When the gas-phase reaction MoCp(allyl)(CO)2 + NH3 → MoCp(NH2)(CO)2 + propene is calculated with PBE0-D3(BJ) (remark: not checked against measurements), the enthalpy of reaction at 298 K is 73.8 kJ/mol and the reaction entropy at 298 K and 1 bar is 43 J/(mol K). We ran PBEsol on r²SCAN geometries on Ru migration by the vacancy mechanism in NbN (P-6m2) (on N's site, paired with a vacancy of N) (remark: not checked against measurements; a lower path may be missing; activation energies built on it missed their lab check) and found that its in-plane migration barrier, (001) plane is 3.24 eV and its maximum saddle-point energy of the dopant-moving jumps, with the lowest dopant–vacancy pair as zero is 2.09 eV. We ran ωB97X-D3(BJ) on gaseous GaFI⁻ (singlet, anion of: fluoroiodogallium) and found that its zero-point energy correction is 0.049 eV. We ran HSE06 on a substitutional Ta impurity at the Si site (Ta<sub>Si</sub>) in α-Si<sub>3</sub>N<sub>4</sub> (Wyckoff position 6c, 4-fold coordinated by N, mean distance 1.74 Å, elemental reservoirs) (remark: a hybrid suits this metal reservoir poorly; not checked against measurements) and found that its formation energy E<sub>f</sub> of the defect with charge -4 for a Fermi level at the top of the valence band is 23.68 eV. We ran optB88-vdW//rev-vdW-DF2 on the reaction H2* → 2 H* on Si-terminated tetragonal MoSi2(112) precovered with 12.1 Si per nm² (1.24 nm² cell) (remark: not checked against measurements; the surface itself rearranges; the layer rearranges into a lower form than its reference) and found that its ΔE of reaction with adsorbates at infinite separation is -1.13 eV. When a V_O filled by one H in amorphous In-Zn-O, In:Zn = 1:2 (N = 5 sites, environment 1 In + 3 Zn, mean) is calculated with HSE06 (remark: a learned potential made the glass; not checked against measurements; leaves out levels buried in the valence band; some of its traps are shallow in r2SCAN, and may ionise in a larger cell), the occupied defect-state KS energy minus CBM energy, charge -1 is -0.51 eV. We ran PBE0-D3(BJ)/SMD//B3LYP-D4 with no outer waters on the aqueous equilibrium [CeF5]²⁻ + F⁻ ⇌ [CeF6]³⁻ (remark: the same calculation in ωB97M-V/SMD missed its lab check; the method's mean absolute error on like measurements is 8.8 log units) and found that its log10 of the complex formation constant at 25 °C is 4.7. When a substitutional Al impurity at the Ge site (Al<sub>Ge</sub>) in zinc blende Ge<sub>0.5</sub>Si<sub>0.5</sub> (ordered host, defect in charge state -1, excluding free-carrier scattering) is calculated with r²SCAN + T-matrix and Boltzmann transport (remark: this method missed its lab check on dopants that give free carriers; the real, disordered material conducts heat much less well), the lattice thermal conductivity at 300 K for a defect concentration of 1 × 10¹⁷ cm⁻³ is 128 W/mK, the κ<sub>ph</sub> (T = 300 K, n<sub>def</sub> = 1 × 10¹⁸ cm⁻³) is 127 W/mK, the lattice thermal conductivity (LTC) with 1 × 10^19 defects/cm^3 at T = 300 K is 121 W/mK, the lattice thermal conductivity at 300 K for a defect concentration of 1 × 10²⁰ cm⁻³ is 86.3 W/mK and the lattice thermal conductivity at 300 K for a defect concentration of 1 × 10²¹ cm⁻³ is 34.5 W/mK.